harmonic transition-state theory on r2SCAN+rVV10//rev-vdW-DF2 gives H2O2* → 2 OH* on W(110) (remark: the same calculation in rev-vdW-DF2 missed its lab check on barriers; no saddle, as the path falls straight to the products; a reactant or product has no intact minimum) a log10 of the backward rate constant in s⁻¹ (300 °C, per site at unit coverages) of -34.5.